At the HSE06 level, AgGe₃Rh₂Sc₃ [Amm2, #38] shows an energy of formation of -1.0 eV/atom.

At the r²SCAN level, the (110) facet of GeRh₂Zn [Fm3̄m, #225] (film thickness 4.2 Å) shows a surface energy of 1.5 J/m2.

According to rVV10, Al₂GaTe₃ [C2/m, #12] has a volume of 32 Å³/atom.

At the HSE06 level, Ag₅Ca₂Zn₂ [P4/mmm, #123] shows a density of states within about 0.4 eV of the Fermi level of 0.329 states/eV per atom.

At the GGA-PBEsol level, the (100) facet of SnV₂ [I4/mmm, #139] (film thickness 4.8 Å) shows a work function of 3.9 eV.

According to r²SCAN, Ga-site In in Cu₂GaLa₂ [P4/mbm, #127] (on 1 of 6 sublattice sites) has a lattice constant a of 7.646 Å, a lattice constant c of 3.959 Å, a mean distance from the doped site to its 12 nearest neighbours of 3.345 Å and a change in volume per atom of 0.961 %.

At the PET-OMat-S (machine-learned potential) level, the (100) surface of BaZn2Sb2 [P4/nmm] (5.0 Å film) shows a surface energy of 0.3 J/m2.

At the r2SCAN-L level, Ag₃Al₂La [P6/mmm, #191] shows a density of states within about 0.4 eV of the Fermi level of 0.589 states/eV per atom.

At the GGA-PBEsol level, a neutral As-on-Pd antisite in AsPdZr [P31m, #157] (27 atoms per supercell, pure elements as reference) shows a defect formation energy of 1.6 eV.

At the vdW-DF3-opt1 level, vanadium-site Hf (site 1 of 2) in C₃NbTaV [P3m1, #156] (dopant: Hf, 25%) shows a density of states within about 0.4 eV of the Fermi level of 0.391 states/eV per atom.

According to r2SCAN+rVV10, a neutral Te-on-Pb antisite (site 1 of 5) in CdPb₅Se₃Te₃ [Pmm2, #25] (24 atoms per supercell, pure elements as reference) has a defect formation energy of 2.4 eV.

At the HSE06 level, MgO₆V₂Zn [Amm2, #38] shows a calculated band gap of 3.7 eV.

At the r²SCAN level, Ti8Al4C3N [P2/m] shows a density of states within about 0.4 eV of the Fermi level of 0.380 states/eV per atom.

At the HSEsol level, Cr3C2 [R-3c] shows a density of states within about 0.4 eV of the Fermi level of 0.760 states/eV per atom.

At the r2SCAN+rVV10 level, a neutral vacant Ca site (site 2 of 2) in Ca₂MnSe₄Sn [P2/m, #10] (32 atoms per supercell, pure elements as reference) shows a defect formation energy of 4.7 eV.

According to r2SCAN+SOC, the (100) facet of Ag₂BaSn₂ [I4/mmm, #139] (film thickness 9.6 Å) has a density of states within about 0.2 eV of the Fermi level of 0.413 states/eV per atom.